Crystal  Symmetry  Case  Method  Remark  Result
4H-silicon carbide  -  complex of Ga incorporated on the Si sublattice and P incorporated on the C sublattice, 4H polytype, charge 0, on the C site with 4 Si at 1.89 Å and the Si site with 4 C at 1.89 to 1.90 Å, atom: P with 3 Si at 2.12 to 2.13 Å and 1 Ga at 2.20 Å, part of the defect  r2SCAN  -  ground-state q_Bader(P) -1.85 e
phosphorus in place of an tantalum atom in amorphous Ta50Si20N30  -  average over sites  r2SCAN  a learned potential made the glass  P Bader charge -0.11 e; atoms-in-molecules (AIM) volume of P 15.8 Å3; on-site magnetic moment of P 0 μ_B; nearest-neighbour distance from P 1.90 angstrom
P on Ta's site in amorphous Ta75Si25  -  mean over sites  r2SCAN  a learned potential made the glass  P Bader charge -1.41 e; atoms-in-molecules (AIM) volume of P 17.8 Å3; on-site magnetic moment of P 0 μ_B; nearest-neighbour distance from P 2.42 angstrom
TiC  Fm-3m  P trapped at a vacancy of Ti, P next to 4 C, host C displaced off the lattice sites  r2SCAN  -  net Bader charge of phosphorus 2.46 e; QTAIM atomic basin volume of P 5.8 Å3